DFT results

formula, space group, functional, p-type pinning level above the valence band edge [eV], n-type Fermi-level limit below the conduction band edge [eV]
orthorhombic Cu3PSe2S2, No. 31, r²SCAN with HSE06 band edges, -1.10, 1.03
tetragonal CuZn2AlSe4, No. 121, r²SCAN with HSE06 band edges, 0.30, 0.89